DFT results

formula, symmetry, theory, result, expt.
alpha-TiNBr, Pmmn, rev-vdW-DF2, ρ_calc 4.28 g cm⁻³; E_hull (compound itself excluded from the hull) -28 meV atom⁻¹, -
HgRbF2, I4/mmm, r2SCAN, ρ_calc 6.78 g cm⁻³; E_hull (compound itself excluded from the hull) 148 meV atom⁻¹; cohesion energy 2.71 eV per atom, -
Co2TeO6, P312, r2SCAN+rVV10, ρ_calc 6.30 g cm⁻³; E_hull (compound itself excluded from the hull) 74 meV atom⁻¹; cohesion energy 4.48 eV per atom; density of states at the Fermi level 0.39 per eV per atom, -
Ni3K4O6, C2/m, r2SCAN, ρ_calc 3.37 g cm⁻³; E_hull (compound itself excluded from the hull) -15 meV atom⁻¹; cohesion energy 4.04 eV per atom; density of states at the Fermi level 0.34 per eV per atom, -
TlRbSe2, I4/mcm, r2SCAN+rVV10, ρ_calc 6.10 g cm⁻³; cohesion energy 2.96 eV per atom, -
LiAuF4, P42/m, r2SCAN, ρ_calc 5.34 g cm⁻³; E_hull (compound itself excluded from the hull) 46 meV atom⁻¹; cohesion energy 3.29 eV per atom, -
vanthoffite Na6MgS4O16, -, r2SCAN+rVV10, ρ_calc 2.80 g cm⁻³; E_hull (compound itself excluded from the hull) -11 meV atom⁻¹; cohesion energy 4.52 eV per atom, density 2.694 g/cm³ (vanthoffite)
CoReO4, C2/m, r2SCAN+U+rVV10, ρ_calc 8.12 g cm⁻³, -